{"formula": "aluminum antimonide", "sg": "Cmc2_1", "case": "tellurium replacing antimony (TeSb), 12.5% Te-doped, under +0.5% (11-20) epitaxial strain", "xc": "PBEsol", "length of lattice vector a [Å]": 4.359, "lattice constant b [Å]": 7.570, "lattice parameter c [Å]": 7.196, "mean dopant-site bond length (CN = 4) [Å]": 2.766, "atomic volume change ΔΩ/Ω_0 [%]": 0.574}
{"formula": "Li2TaNbO6", "sg": "R-3", "case": "(11-20) face, 5.2-Å-thick slab", "xc": "revPBE", "remark": "doubtful: the cells may differ in a second way, such as a distortion that only some of them made, so their differences needn't come from the stated change", "conduction band minimum below the vacuum level [eV]": 2.79}
{"formula": "Ga2CO", "sg": "P3m1", "case": "(11-20) face, 8.3-Å-thick slab", "xc": "BLYP", "remark": "doubtful: it includes the strain energy of another functional's geometry", "specific surface energy [J m⁻²]": 0.96}
{"formula": "Ge2SeTe", "sg": "P3m1", "case": "neutral germanium vacancy defect (VGe) (site 4 of 6), supercell size: 36 atoms, reference: pure elements", "xc": "LDA", "remark": "doubtful: it includes the strain energy of another functional's geometry", "E_form [eV]": 0.66}
{"formula": "iron chromium sulfide", "sg": "I4_1/amd", "case": "cobalt replacing chromium (CoCr), 1 of 8 replaced", "xc": "LDA", "remark": "doubtful: it includes the strain energy of another functional's geometry", "substitutional energy [eV]": 0.48}
{"formula": "Ta2WSi6", "sg": "C222", "xc": "PBE", "length of lattice vector a [Å]": 4.738, "lattice constant b [Å]": 8.293, "lattice parameter c [Å]": 6.558, "density [g cm⁻³]": 9.205, "average nearest-neighbor distance [Å]": 2.563, "minimum interatomic distance [Å]": 2.547}
{"formula": "rock-salt hafnium nitride", "case": "(001) face, 4.5-Å-thick slab", "xc": "PET-OMAD-S (machine-learned potential)", "specific surface energy [J m⁻²]": 1.47}
{"formula": "nickel disilicide", "sg": "Fm-3m", "case": "(111) face, 12.5-Å-thick slab", "xc": "LDA", "remark": "doubtful: it includes the strain energy of another functional's geometry", "specific surface energy [J m⁻²]": 1.27}
{"formula": "LiAu3", "case": "film with its surfaces parallel to the (111) planes, t ≈ 9 Å, outermost Au atoms replaced with Pd", "xc": "LDA", "computed electronic band gap [eV]": 0.00}
{"formula": "MgCdZnTe3", "sg": "P3m1", "case": "neutral tellurium vacancy defect (VTe) (next to 4 Mg), cell size N_atoms = 48", "xc": "PBEsol", "computed largest energy gap near the Fermi level [eV]": 1.011, "computed highest occupied to lowest unoccupied eigenvalue gap [eV]": 1.011}
{"formula": "CsRbFCl", "sg": "P4mm", "case": "(110) face, 6.3-Å-thick slab", "xc": "HSE03", "computed lowest direct band-gap energy E_dir [eV]": 5.540}
{"formula": "InGaSe2", "sg": "P4/mmm", "case": "silicon replacing gallium (SiGa), 25% Si-doped", "xc": "PBEsol", "density of states within about 0.4 eV of the Fermi energy [states/eV per atom]": 0.359}